Calculated properties

Compound & Space group & Case & Method & Remark & Result & lab value \\
\hline
W$_{2}$IrRh$_{3}$Al$_{2}$ intermetallic & I4mm, no. 107 & - & DFT (r2SCAN) & - & density of states within about 0.4 eV of the Fermi energy 0.318 states/eV per atom; shear modulus (VRH average) 160.5 GPa; aggregate Young's modulus Y (VRH) 402.4 GPa; mixing energy relative to WRh$_{2}$Al and WIr$_{2}$Al in the P4/mmm structure -5.093 meV atom⁻¹; Poisson's ratio from the Hill-averaged bulk and shear moduli 0.253; isotropic aggregate V$_{P}$ 5.951 km/s & - \\
Zn5SeTe4 & Cm & - & DFT (r2SCAN) & - & average volume per atom 27 Å3/atom & - \\
In6AlP5Sb2 & R3m & S substituting for P (site 2 of 5), 5% S & hybrid DFT (HSE06) & doubtful & net magnetic moment of the simulation cell (spin only) 0.004 Bohr magnetons; largest atomic spin magnetic moment 0.001 Bohr magnetons & - \\
Sc$_{2}$CuAl intermetallic & P4/mmm, no. 123 & neutral Al-site vacancy, 32-atom supercell & DFT (r2SCAN) & - & average displacement of first-nearest-neighbor atoms away from the defect site -0.020 Å; largest displacement of a host atom 0.092 Å & - \\
Se & Pm-3m, no. 221 & - & vdW-DF3-opt1 & - & calculated bandgap energy 0.0 eV & Se (grey selenium): band gap 1.8 eV (300 K) \\
LiZr$_{3}$ intermetallic & I4/mmm, no. 139 & Hf dopant on a Li site, 1 of 8 replaced & DFT (LDA) & - & density of states within about 0.4 eV of the Fermi energy 1.104 states/eV per atom & - \\
(010) SrI2-type EuI$_{2}$ surface & - & 14.8 Å thick & hybrid DFT (HSE06) & - & calculated bandgap energy 3.3 eV & - \\
lithium niobium oxide Li$_{3}$NbO$_{4}$ & I4/mmm, no. 139 & (100) surface plane, 4.1 Å thick & DFT-PBEsol & - & electron affinity χ 2.5 eV & - \\
sodium thallium iodide Na$_{4}$TlI$_{5}$ & Immm, no. 71 & (100) surface plane, 9.1 Å thick & HSEsol & - & ionisation energy 5.6 eV & - \\
BaLaS$_{2}$F & P4/nmm, no. 129 & - & DFT (r2SCAN) & - & formation energy per atom -3.0 eV atom⁻¹ & - \\
Fe$_{2}$Co$_{2}$Ni intermetallic & R3m, no. 160 & - & DFT-PBEsol & - & lowest zone-center optical phonon frequency (negative if imaginary) 63.69 1/cm & - \\
gallium germanide Ga$_{5}$Ge & Cmmm, no. 65 & (010) surface plane, 11.9 Å thick & DFT-PBEsol & - & work function Φ 4.3 eV & - \\
Sn$_{4}$AsSeS$_{2}$ & P2/m, no. 10 & neutral As-on-Se antisite, 32-atom supercell & HSE12 & - & density of states within about 0.4 eV of the Fermi energy 0.271 states/eV per atom & - \\
Mg$_{3}$Ru$_{2}$Ga$_{3}$ intermetallic & P-62m, no. 189 & Co dopant on a Ru site, 1 of 6 replaced & DFT (r2SCAN) & - & density of states within about 0.4 eV of the Fermi energy 0.476 states/eV per atom & - \\
AuCrTe2 & R-3m & (11-20) surface, 7.9 Å film & r2SCAN+rVV10 & - & calculated bandgap energy 0.0 eV & - \\
Cu3Au-type Pd$_{3}$Sn & - & Pt dopant on a Pd site, 1 of 24 replaced & hybrid DFT (HSE06) & - & energy of substitution 0.1 eV & - \\
zirconium titanium nitride ZrTi$_{2}$N$_{3}$ & P-3m1, no. 164 & C dopant on a N site (site 4 of 4), 1 of 24 replaced & r2SCAN+D3(BJ) & - & density of states within about 0.4 eV of the Fermi energy 0.375 states/eV per atom & - \\
Mo$_{6}$SbAs & Pm-3, no. 200 & - & DFT (LDA) & - & formation energy per atom 0.0 eV atom⁻¹ & - \\
Ta5WCN5 & Pm, #6 & - & DFT-PBEsol & - & density of states within about 0.4 eV of the Fermi energy 0.160 states/eV per atom & - \\
HfZr2S4Se2 & P-3m1 & neutral Se-on-S antisite (next to 3 Zr), 36-atom cell, from the pure elements & DFT (LDA) & doubtful: it includes the strain energy of another functional's geometry & formation energy E$_{f}$ 0.5 eV & - \\
Cu$_{2}$SiSe$_{4}$ & I-42m, no. 121 & - & WC & doubtful: it includes the strain energy of another functional's geometry & formation energy per atom -0.1 eV atom⁻¹ & - \\
BaYPt2 & P4/mmm & - & DFT (r2SCAN) & - & average volume per atom 24 Å3/atom & - \\
NaAg2Cl3 & I4/mmm & - & hybrid DFT (HSE06) & - & calculated bandgap energy 2.9 eV & - \\
SiGe$_{3}$S$_{4}$ & C2, no. 5 & - & HSE06+D3 & doubtful: the cell and its end members may not have kept one structure & mixing energy relative to SiS and GeS in the Imma structure 0.731 meV atom⁻¹ & - \\
Ga$_{6}$AlAs$_{5}$Sb$_{2}$ & P1, no. 1 & Te dopant on a Sb site (next to 3 Al and 1 Ga), 1 of 6 replaced & MS-PBEl & doubtful: it includes the strain energy of another functional's geometry & energy of substitution -0.1 eV & - \\
Ta$_{3}$Mo$_{4}$Cr intermetallic & P4/mmm, no. 123 & - & SevenNet-0 (machine-learned potential) & - & average volume per atom 16 Å3/atom & - \\
HoIn3 & Pm-3m & - & BEEF-vdW & - & calculated bandgap energy 0.0 eV & - \\
gold copper silicide AuCuSi & F-43m, no. 216 & (110) surface plane, 8.1 Å thick & hybrid DFT (HSE06) & - & calculated bandgap energy 0.0 eV & - \\
Ga4Se3STe2 & Cm & - & PET-MAD-S 1.6 (machine-learned potential) & - & formation energy per atom -0.7 eV atom⁻¹ & - \\
Ga$_{2}$AlAsSb$_{2}$ & Pm, no. 6 & neutral Ga-site vacancy (site 4 of 4), 24-atom host supercell, chemical potentials taken from the elemental phases & PET-OMat-S+D3(BJ) (machine-learned potential) & - & formation energy E$_{f}$ 2.2 eV & - \\
(10-10) Pb$_{4}$S$_{2}$SeTe surface & R-3m, no. 166 & 6.2 Å thick & hybrid DFT (HSE06) & - & mean nearest-neighbour distance 2.764 Å; slab thickness between the outermost nuclei 6.689 Å; min. internuclear distance 2.534 Å & - \\
zirconium ruthenium phosphide ZrRu$_{6}$P$_{4}$ & P-6m2, no. 187 & neutral P-on-Ru antisite (4-fold site), 33-atom host supercell, chemical potentials taken from the elemental phases & N12 & doubtful: it includes the strain energy of another functional's geometry & formation energy E$_{f}$ 3.0 eV & - \\